Computed values

Q: What does DFT-PBEsol give for monoclinic Cu4AlGa2BS8 (space group C2) (-1.5% biaxial strain parallel to (001)) (remark: doubtful: two programs disagree under PBEsol)?
A: The strain energy Es is 4.367 meV/atom.

Q: What does TPSSh give for trigonal Te (space group P3121) (under uniaxial strain of +2.4% in the [0001] direction)?
A: The strain energy Es is 2.542 meV/atom and the uniaxial stress (+ tensile, − compressive) is 0.983 GPa.

Q: What does rVV10 give for monoclinic FeNb2S6 (iron niobium sulfide) (space group Cm) (uniaxial strain ∥ [010]: +1.6%, transverse dimensions constant)?
A: The strain energy Es is 2.303 meV/atom and the uniaxial stress (+ tensile, − compressive) is 2.424 GPa.

Q: What does DFT-PBEsol give for monoclinic Ca4Sn2S3O5 (space group Pm) (biaxially strained by +1% in the (001) plane, cell otherwise fixed)?
A: The strain energy Es is 1.717 meV/atom and the average in-plane stress (tensile positive) is 1.820 GPa.

Task: estimate the DFT-PBEsol result for tetragonal intermetallic FeSn2 (space group I4/mcm) (-2.4% biaxial strain parallel to (001)).
Answer: strain energy Es 15.81 meV/atom and average in-plane stress (tensile positive) -5.986 GPa

Task: estimate the PET-OMAD-S (machine-learned potential) result for rhombohedral SnSi5C6 (space group R3) (under uniaxial strain of -1% in the [0001] direction).
Answer: strain energy Es 1.585 meV/atom and uniaxial stress (+ tensile, − compressive) -4.591 GPa

Q: What does MACE-MPA-0 (machine-learned potential) give for cubic intermetallic Co7Sn (space group Fm-3m) (uniaxial strain ∥ [110]: +2.4%, transverse dimensions constant)?
A: The strain energy Es is 6.170 meV/atom and the uniaxial stress (+ tensile, − compressive) is 6.593 GPa.

Q: What does PET-OMAD-S (machine-learned potential) give for Zr4Pd4In2BiSb (space group I-4) (+1% biaxial strain in the (001) plane)?
A: The strain energy Es is 2.327 meV/atom and the average in-plane stress (tensile positive) is 1.742 GPa.